Computed values

## intermetallic HfNb2 (space group P-6m2)
MACE-MPA-0 (machine-learned potential) results
ΔHf: 0.22 eV atom⁻¹

## potassium lithium phosphide (KLi2P) (space group R-3m)
PET-OMat-S (machine-learned potential) results
ΔHf: -0.56 eV atom⁻¹

## TaNbRh4Al6 (space group I4/mmm)
optB86b-vdW results
ΔHf: -0.79 eV atom⁻¹

## lanthanum yttrium copper germanide (LaYCuGe) (space group Amm2)
optB86b-vdW results
ΔHf: -0.56 eV atom⁻¹

## intermetallic Cr2FeCoAl8 (space group I4/mmm)
AM05 results
remark: not the ground state
ΔHf: -0.22 eV atom⁻¹

## Co3Ni2 (space group C2/m)
GGA-PBEsol results
ΔHf: 0.00 eV atom⁻¹

## KGeO2H (space group Cmcm)
r2SCAN meta-GGA results
ΔHf: -1.03 eV atom⁻¹

## intermetallic LaZn3In (space group I4mm)
SevenNet-l3i5 (machine-learned potential) results
ΔHf: -0.35 eV atom⁻¹